Formula  Symmetry  System  Theory  Result
Cu2SiTe4  P-42m  In substituting for Cu, 1 in 8  DFT-HSE06  density of states within about 0.4 eV of the Fermi level 0.526 states/eV per atom
Sr2Au3Ga4Bi  C222  Pd atom occupying an Au lattice site (Pd_Au) (5-fold site), 1-in-9 replacement  DFT-HSE06  density of states within about 0.4 eV of the Fermi level 0.339 states/eV per atom
MnFe2Ni9  Cmmm  Ag atom occupying a Ni lattice site (Ag_Ni) (site 4 of 4), 11.1% Ag substitution  LDA (VWN)  density of states within about 0.4 eV of the Fermi level 0.875 states/eV per atom; spin polarisation near the Fermi level -40.55 %; net spin moment of the cell 13.86 μB; largest spin moment on one atom 3.363 μB
TaMoN  P4/nmm  Ag atom occupying a Mo lattice site (Ag_Mo), 12.5% Ag substitution  rev-vdW-DF2  density of states within about 0.4 eV of the Fermi level 0.388 states/eV per atom
AgCu3Au4Sn4  C2/m  -  DFT-PBEsol  density of states within about 0.4 eV of the Fermi level 0.306 states/eV per atom
In4AsSb3  P3m1  neutral In antisite on the Sb site (In_Sb) (site 1 of 3), calculated in a cell of 32 atoms  DFT-r2SCAN  density of states within about 0.4 eV of the Fermi level 0.165 states/eV per atom
MgAuBiTe3  P21/m  -  DFT-PBEsol  density of states within about 0.4 eV of the Fermi level 0.235 states/eV per atom; shear modulus (Hill average) 13.29 GPa; Young's modulus (Hill average) 35.16 GPa; Poisson's ratio (Hill average) 0.323; longitudinal speed of sound in a polycrystal 2.549 km/s; transverse speed of sound in a polycrystal 1.303 km/s
Ba2Ir3RhGa10  Cm  -  DFT-PBEsol  density of states within about 0.4 eV of the Fermi level 0.449 states/eV per atom
NbPd5Al  P4/mmm  -  optB88-vdW  density of states within about 0.4 eV of the Fermi level 0.492 states/eV per atom
LaRh3B  Pm-3m  Al atom occupying a B lattice site (Al_B), 25% Al substitution  DFT (LDA)  density of states within about 0.4 eV of the Fermi level 0.636 states/eV per atom
Mg3Pt2PdGa3  P31m  neutral missing Pt atom (v_Pt), calculated in a cell of 27 atoms  HSE12s  density of states within about 0.4 eV of the Fermi level 0.283 states/eV per atom
Hf2Ge  I4/mcm  Sr atom occupying a Hf lattice site (Sr_Hf), 1-in-16 replacement  r2SCAN+SOC  density of states within about 0.4 eV of the Fermi level 0.541 states/eV per atom
Nb3Ir  Pm-3n  Sb atom occupying an Ir lattice site (Sb_Ir), 12.5% Sb substitution  r2SCAN+SOC  density of states within about 0.4 eV of the Fermi level 0.728 states/eV per atom
Sr2YScAu4Zn4  C2/m  -  DFT-HSE06  density of states within about 0.4 eV of the Fermi level 0.581 states/eV per atom; energy of mixing from SrYAu2Zn2 and SrScAu2Zn2 in the P-3m1 structure 5.952 meV/atom
TaW3S7Se  Cm  -  GFN1-xTB (tight binding)  density of states within about 0.4 eV of the Fermi level 0.397 states/eV per atom
beta-molybdenum digermanide  -  Pb atom occupying a Mo lattice site (Pb_Mo), 6.25% Pb substitution  mBEEF  density of states within about 0.4 eV of the Fermi level 0.296 states/eV per atom